HfO$_{2}$ in the tetragonal P42/nmc structure with Y replacing 6.25% of the cations, charge-balanced by vacancies on 1.56% of the O sites, epitaxially strained to the (001) plane of the polar phase at +1% biaxial strain, in its own lowest-energy orientation, single Hf$_{30}$Y$_{2}$O$_{63}$ SQS by r2SCAN+rVV10 (remark: the tetragonal cell is distorted, and is tetragonal only on average) => mean bond length of O 2.127 Å